Crystal, Symmetry, Case, Theory, Remark, Result
"wurtzite GaN alloyed with Ca and Nb at 4.17% and 2.08% of the cation sites, respectively", -, "fully relaxed, one Ga₄₅Ca₂NbN₄₈ SQS, lowest unconstrained polarization switching pathway found for 48 f.u.", DFT (r2SCAN), not checked against measurements, switching barrier 103.9 meV per formula unit
gaseous NbO2, -, name: niobium dioxide, CCSD(T)//ωB97X-D3(BJ), not checked against measurements, vertical ionization energy 7.76 eV; vertical electron affinity 1.77 eV; adiabatic electron affinity 1.84 eV; anion vertical detachment energy 1.83 eV
isolated neutral N–I atom pair, -, putative electronic ground state, scalar-relativistic r2SCAN, -, highest occupied orbital energy (1.8 Å apart) -6.31 eV; highest occupied orbital energy (2 Å apart) -6.78 eV
α-gallium nitride, -, "interstitial titanium atom, charge +2, spin 1, about C3v symmetry, nucleus: Ti with 6 N at 2.12 to 2.34 Å and 6 Ga at 2.34 to 2.65 Å, part of the defect and with the most spin", hybrid DFT (HSE06), not checked against measurements, quadrupole coupling eQVzz/h of ⁴⁷Ti 36.8 MHz; field-gradient asymmetry η 0.00
amorphous In-Ga-Zn oxide (In:Ga:Zn = 5:1:3), -, "In atom (bonded to 6 O; to 5 O without the defect; 3.40 Å from the defect) at an O vacancy (charge +2; the missing O was bonded to 3 In and 1 Zn; nearest metals In at 2.3 Å, In at 2.7 Å, Zn at 2.7 Å, In at 2.8 Å and In at 3.4 Å)", DFT (r2SCAN), "not checked against measurements; a learned potential made the glass; includes a lasting rearrangement of the glass; without the cell's charged background, about 0.2 eV higher per unit of positive charge; with the core hole its sign may differ", initial-state In 1s binding-energy shift (relative to its element's mean in the defect-free film) 0.25 eV; initial-state In 1s binding-energy shift (relative to the same atom without the defect) 0.04 eV
cubic gallium phosphide, -, interstitial chromium atom, hybrid DFT (HSE06), a lower state may be missing; a charge may not be stable; this method missed its lab check, highest stable charge 2 e
Ge + Ge system (two neutral atoms in free space), -, "spin-polarized (unrestricted), lowest state found", scalar-relativistic PBE0, unlike r2SCAN's, net number of unpaired spins (0.5 Å apart) 0.00
SiHBr₃(ads) → SiBr₃(ads) + H(ads) on the Mo(110) surface, -, -, harmonic transition-state theory on RPBE//rev-vdW-DF2, "it probably has a faster way to split; the saddle is mainly another motion than the bond's breaking; further bonds break past the saddle; the reactant is unbound in this method, so this means little", log10 of the forward rate constant in s⁻¹ (200 °C) 13.0; log10 of the forward rate constant in s⁻¹ (300 °C) 13.1; log10 of the forward rate constant in s⁻¹ (400 °C) 13.1
O vacancy near the interface of monoclinic HfO₂(001) on amorphous SiO₂, -, "0.6 Å into the amorphous SiO2 from interface 2, at a site bonded to 1 Hf + 1 Si, Fermi level at the VBM of monoclinic HfO2, against O2 molecules", hybrid DFT (HSE06), one site in one model; not checked against measurements, formation energy (charge +1) 2.39 eV; formation energy (charge 0) 5.49 eV; formation energy (charge -1) 10.77 eV; formation energy (charge -2) 16.58 eV
heavily doped Si (Fd-3m) with B substituting for 1.56% of the host atoms (7.7×10²⁰ cm⁻³), -, "periodic dopants in the neutral charge state, lattice vectors of the r2SCAN-relaxed undoped host, spin-orbit effects omitted", DFT (r2SCAN), the same calculation in HSE06 missed its lab check, optical effective mass of the holes 0.366 m_e; unscreened plasma energy 1.71 eV
complex formed between WCl₅ and Si(OCH₃)(OSiH₃)₃ in the gas phase before they react to yield W(CH₃O)Cl₄ and SiCl(OSiH₃)₃, -, doublet; second reactant: a molecular model of a methoxy group; surface modeled: silica, PW6B95-D3(BJ)//ωB97X-D3(BJ), not checked against measurements; strong spin-orbit coupling is left out, enthalpy at 298 K relative to the separated reactants -84.9 kJ/mol
"wurtzite AlN alloyed with B and Lu at 8.33% and 8.33% of the cation sites, respectively", -, "zero pressure, one Al₄₀B₄Lu₄N₄₈ SQS, single-domain state", DFT (LDA), not checked against measurements, elastic constant C11 353 GPa; elastic constant C12 141 GPa; elastic constant C13 128 GPa; elastic constant C33 332 GPa; elastic constant C44 104 GPa
freestanding (010)-oriented monoclinic HfO₂ (P21/c) thin film with a thickness of 6 cation layers, -, "in-plane lattice constants optimized, areas taken before relaxation, unpassivated", HSE06 on r2SCAN+rVV10 geometries, this method missed its lab check; the k-mesh can miss a band edge, "ionisation energy (from the bulk band edge, mean of both faces) 9.00 eV"
amorphous phase of In-Ga-Zn-O with 2:1:1 cation stoichiometry, -, "In atom (neighbours O at 2.12, 2.18, 2.21 and 2.31 Å; H at 1.74 Å; nearest metal Ga at 3.02 Å; 1.74 Å from the defect) at an O vacancy holding one H (charge -1; as H on metal; the missing O was bonded to 2 In and 1 Ga; nearest metals Ga at 1.5 Å, In at 1.7 Å, In at 2.3 Å, Ga at 3.8 Å and In at 3.9 Å)", HSE06 on r2SCAN geometries, "such values missed their lab check, which had only other elements; a learned potential made the glass; metals trap two of the electrons, and in HSE06 such forms are almost never as stable as charge +1", quadrupole coupling C_Q of ¹¹⁵In -414 MHz; field-gradient asymmetry η 0.32
second intermediate state on the reaction path for Ti–O bond rupture by HF in water-solvated Ti(OH)₃-OTi(OH)₃ (cluster model for TiO₂), -, "3 further explicit waters, etchant at 1 mol/L, a path on which the metal first binds the new group; at this point: with the bond whole and a new group other than water on the metal", B3LYP-D4/C-PCM, -, Ti-O distance (bond to the leaving group) 1.996 Å; Ti-F distance (new bond) 1.857 Å; angle between the new bond and the bond to the leaving group 144 degrees
3C-SiC, F-43m, Re on C's site, DD-RSH-CAM, -, "distance from the Re atom to its nearest neighbour, Si (charge +3) 2.26 Å; displacement of the Re atom from the lattice site (charge +3) 0.96 Å; distance from the Re atom to its nearest neighbour, Si (charge +2) 2.23 Å; displacement of the Re atom from the lattice site (charge +2) 0.94 Å; distance from the Re atom to its nearest neighbour, Si (charge +1) 2.21 Å; displacement of the Re atom from the lattice site (charge +1) 0.99 Å"
amorphous Si3N4 with 4.3 NH2 and 4.3 NH per nm², -, "reaction MoCl5 → MoCl5* (in which the surface's Si-N bond parts), 1.16 nm² cell", r2SCAN+rVV10, one patch of a glass that a learned potential made; the slab has a lower form, Cl-Si distance at the transition state (a bond that the reaction forms) 2.31 Å; Si-N distance at the transition state (a bond that the reaction breaks) 2.25 Å; lower bound on the transition state's imaginary frequency 165 cm-1
isolated neutral H–I atom pair, -, "spin-polarized (unrestricted), lowest state found", scalar-relativistic r2SCAN, -, net number of unpaired spins (0.6 Å apart) 0.00; net number of unpaired spins (0.7 Å apart) 0.00; net number of unpaired spins (0.8 Å apart) 0.00; net number of unpaired spins (0.9 Å apart) 0.00; net number of unpaired spins (1 Å apart) 0.00; net number of unpaired spins (1.1 Å apart) 0.00
low-density amorphous structure of InGaZnO₄ at 5.24 grams per cubic centimetre, -, "Zn atom (bonded to 4 O; 3.51 Å from the defect) at interstitial H (charge -1; as H on metal; nearest metals Zn at 1.6 Å, Zn at 2.6 Å, Ga at 2.7 Å, Zn at 3.1 Å and In at 3.1 Å)", LAK on r2SCAN geometries, such values missed their lab check; a learned potential made the glass; usually not the lowest form at this charge, quadrupole coupling C_Q of ⁶⁷Zn 25.9 MHz
the gas-phase reaction SiHF3 → SiF3 + H, -, -, PBE0-D3(BJ), -, bond dissociation enthalpy at 298 K 398.0 kJ/mol; reaction entropy at 298 K and 1 bar 120 J/(mol K)
"tetragonal (P42/nmc) Hf0.5Zr0.5O2 with La on 3.12% of the cation sites, Gd on 3.12% of the cation sites and compensating vacancies on 1.56% of the O sites", -, "stress-free, one quasi-random Hf15Zr15LaGdO63 cell", DFT (r2SCAN), "not checked against measurements; the tetragonal cell is distorted, and is tetragonal only on average", shortest edge of the pseudocubic cell 5.119 Å; middle edge of the pseudocubic cell 5.122 Å; longest edge of the pseudocubic cell 5.216 Å
a-InZnO (In:Zn = 1:5), -, "In atom (neighbours O at 2.07, 2.10, 2.12, 2.21 and 2.27 Å; nearest metal Zn at 2.98 Å; 4.36 Å from the defect) at interstitial H (charge 0; as H on metal; nearest metals Zn at 1.7 Å, Zn at 1.8 Å, Zn at 2.9 Å, Zn at 3.2 Å and Zn at 3.2 Å)", LAK on r2SCAN geometries, a learned potential made the glass; this form is never the stable one in HSE06, net s spin on the atom (in its PAW sphere) -0.001 electrons; net p spin on the atom (in its PAW sphere) 0.000 electrons; net d spin on the atom (in its PAW sphere) 0.001 electrons
amorphous In-Ga-Zn oxide (In:Ga:Zn = 2:1:2), -, "O atom (bonded to 2 Ga and 1 Zn; 3.81 Å from the defect) at interstitial H (charge -1; as a hydroxyl; nearest metals Zn at 2.3 Å, In at 2.5 Å, Zn at 2.5 Å, In at 2.6 Å and Ga at 2.7 Å)", LAK on r2SCAN geometries, "such values missed their lab check; a learned potential made the glass; it may ionize in a larger cell; metals trap two of the electrons, and in HSE06 such forms are almost never as stable as charge +1; includes a lasting rearrangement of the glass", quadrupole coupling C_Q of ¹⁷O 3.87 MHz
the aqueous cleavage of the Si-O bond of Si(CH3)3-OSiH3 (a cluster model of a low-k organosilicate) by HF with acetic acid, -, "3 further explicit waters, etchant at 1 mol/L, its parts already together, direct path with no adduct", LC-ωPBE-D3(BJ)/SMD//B3LYP-D4, this method missed its lab check, "Gibbs energy barrier at 25 °C (largest rise from the reactants or any minimum reached first) 94.5 kJ/mol; log10 of the Eyring rate per bond in s⁻¹ (25 °C, 1 mol/L of preassociated etchant) -3.8"